Compound, Symmetry, Theory, Remark, Lowest optical phonon at the zone centre (negative if imaginary) [cm⁻¹]
Mo5Mn4Ta, P4/mmm, PBEsol, -, 50.62
TaTe3Se, Ama2, HSE06, -, 69.36
Pt2Mg4YSr, Amm2, MACE-MPA-0 (machine-learned potential), -, 54.85
HfMg4GeO8, C2/m, SevenNet-l3i5 (machine-learned potential), -, 94.12
Zn2Hg4MgTe7, Imm2, MACE-MPA-0 (machine-learned potential), -, 19.47
PbAl2MnO6, R3, PBEsol, not the ground state, 106.3
Cd3AuCa, I4mm, PET-OMat-S (machine-learned potential), -, 52.18
Al3BN3Sb, Amm2, MACE-MPA-0 (machine-learned potential), -, -213.6
Co2NiAl4, R-3m, MACE-MPA-0 (machine-learned potential), -, 132.7
Pd2Co3, P4/mmm, EAM (force field), -, 55.12
Sr4Te3, R-3m, GAM, -, 37.79
W2MoInSe3, P2_1/m, SevenNet-0 (machine-learned potential), -, 22.97